First-principles data

crystal	symmetry	theory	result
Ba(N₃)Br	#11	HSE06 hybrid DFT	calculated energy band gap 5.2 eV
K2Tl2CdCl6	C2/m	r2SCAN+rVV10	shortest Cd–Cl distance 2.65 Å; shortest K–Cl distance 3.07 Å; shortest Tl–Cl distance 3.11 Å
Mg₂PtIn	#194	r2SCAN meta-GGA	shear modulus 34.5 GPa; Young's modulus 91.8 GPa; Poisson's ratio ν 0.33; ρ 7.60 g/cm3; B 87.4 GPa; universal anisotropy factor A_U 0.54
Ca4CuZn3	Pmm2	r2SCAN meta-GGA	density of states at the Fermi level 0.67 per eV per atom
BiCuP₂Se₆	#163	r2SCAN+rVV10	electron effective mass m* 0.22 m_e
PtTe₂F	#12	r2SCAN+rVV10	number of electrons in occupied 5d states per Pt atom 8.9; centroid of the occupied Pt 5d PDOS (E_VBM = 0) -3.84 eV; number of electrons in occupied 5s states per Te atom 1.9; centroid of the occupied Te 5s PDOS (E_VBM = 0) -11.42 eV; number of electrons in occupied 5p states per Te atom 3.7; centroid of the occupied Te 5p PDOS (E_VBM = 0) -3.40 eV
Cu₂CoF₉	#12	r2SCAN+U	largest on-site spin moment (sphere-integrated) 3.02 Bohr magnetons
CaCe₂PN₅	#140	r2SCAN meta-GGA	volume 13 Å^3/atom
CsBa₂PuO₆	#14	r2SCAN meta-GGA	electron density-of-states effective mass 11 m_e; effective density of states in the conduction band at room temperature 9.8e+20 per cm³; energy separation to the next conduction band of the same spin 0.00 eV; energy of the opposite-spin conduction band minimum above the CBM 0.14 eV; valence-band hole effective mass 2.0 m_e; valence band DOS mass 1.2 m_e
Ag₃SbS₄	#121	r2SCAN meta-GGA	principal component of the electric field gradient at the antimony site 0.32 ×10²¹ V/m²; Sb quadrupolar asymmetry parameter η_Q 0.00; magnitude of e²qQ/h at the Sb site 4.27 MHz; max. NQR freq. (Sb) 1.28 MHz; principal component of the electric field gradient at the sulfur site 17.5 ×10²¹ V/m²; S quadrupolar asymmetry parameter η_Q 0.04
Ca2Cu5Zn12	R-3m	r2SCAN meta-GGA	number of electrons in occupied 3d states per Cu atom 9.8; E_F-referenced center of mass of the occupied Cu 3d partial DOS -3.26 eV; number of electrons in occupied 3d states per Zn atom 10; E_F-referenced center of mass of the occupied Zn 3d partial DOS -7.63 eV
Pt₃Au₂In₈	#65	r2SCAN meta-GGA	average Bader volume of Pt 23.4 Å3; average Bader volume of Au 25.3 Å3; average Bader volume of In 19.6 Å3
Ac₂HgO₂S₂	#164	r2SCAN+rVV10	basal-plane hole effective mass 2.0 m_e; hole effective mass along the c axis 1.7 m_e
Cs₄AgAu₃	#25	r2SCAN meta-GGA	density of states at the Fermi level 0.045 per eV per atom
Y3Ni2PdAl3	P-62m	r2SCAN meta-GGA	interband ε_2 averaged over 800–2500 nm 30
Mn₅Rh	#65	r2SCAN meta-GGA	orbital-resolved DOS at E_F for Mn 3d (eV⁻¹ per Mn atom) 0.45; orbital-resolved DOS at E_F for Rh 4d (eV⁻¹ per Rh atom) 0.25
La₃Ru₂Ga₉	#71	r2SCAN meta-GGA	number of electrons in occupied 4s states per Ga atom 1.0; E_F-referenced center of mass of the occupied Ga 4s partial DOS -6.76 eV; number of electrons in occupied 4p states per Ga atom 2.0; E_F-referenced center of mass of the occupied Ga 4p partial DOS -3.20 eV
Rb2In2As2O7	P-3m1	r2SCAN meta-GGA	energy offset between the first and second valence bands 0.00 eV
Mg14NiAlO16	Pmmm	r2SCAN+U	principal component of the electric field gradient at the nickel site -17.4 ×10²¹ V/m²; Ni quadrupolar asymmetry parameter η_Q 0.01; magnitude of e²qQ/h at the Ni site 68.0 MHz; max. NQR freq. (Ni) 34.0 MHz; principal component of the electric field gradient at the aluminum site -4.95 ×10²¹ V/m²; Al quadrupolar asymmetry parameter η_Q 0.45
C₁₁H₈Br₃HgN₃O	#12	r2SCAN+rVV10	m_e* (3° from [100]) 2.6 m_e; electron mass parallel to the b-axis 3.0 m_e; m_e* at 3° from the ab-plane normal 20 m_e
RhPdAs	#189	r2SCAN meta-GGA	shortest Rh–As distance 2.41 Å; shortest Pd–As distance 2.56 Å
Mg₂FeRuAs₂	#12	r2SCAN meta-GGA	largest on-site spin moment (sphere-integrated) 2.82 Bohr magnetons
C₂H₅CuO₄P	#14	r2SCAN+rVV10	K_0 23 GPa
C₁₄H₁₅FN₂O₂S	#2	r2SCAN+rVV10 shifted to the HSE06 gap	refractive index n for 589 nm light polarised at 48° to the c axis 1.72; refractive index at 589 nm in a direction 49° from the b axis 1.85; n (λ = 589 nm, E at 22° to a) 1.92
Hf₃ZnAl₂	#123	r2SCAN meta-GGA	optical reflectivity R at 450 nm 48 %; optical reflectivity R at 550 nm 49 %; optical reflectivity R at 633 nm 52 %; optical reflectivity R at 650 nm 52 %
Fr₂AgGaCl₆	#225	r2SCAN + spin-orbit coupling	SOC-induced valence-band spin splitting 0.00 meV; coefficient α of the SOC-induced valence-band spin splitting 0.00 eV Å; conduction-electron spin splitting 0.00 meV; conduction-band spin-splitting constant α 0.00 eV Å
C₅H₄BrNO₃	#33	r2SCAN+rVV10	E_f -0.2 eV per atom
LaPd₂Zn₄	#136	r2SCAN meta-GGA	ε_2^inter(3 eV) 13; ε_2^inter(5 eV) 6.3
Rb2K3F5	C2/m	r2SCAN meta-GGA	electron density-of-states effective mass 0.55 m_e; effective density of states in the conduction band at room temperature 1e+19 per cm³; energy separation to the next conduction band 1.76 eV; valence-band hole effective mass 19 m_e; valence band DOS mass 14 m_e; 300 K effective density of valence-band states N_V 1.3e+21 per cm³
RbCuMn₂Cl₇	#119	r2SCAN+U	E_f -1.5 eV per atom
Al₃H₇S	#156	r2SCAN+rVV10	electron mass m* in the basal (ab) plane 0.86 m_e; m_e* along c 25 m_e
LaMg₁₅	#187	r2SCAN meta-GGA	number of electrons in occupied 5d states per La atom 3.9; E_F-referenced center of mass of the occupied La 5d partial DOS -1.14 eV; number of electrons in occupied 4f states per La atom 0.1; E_F-referenced center of mass of the occupied La 4f partial DOS -1.02 eV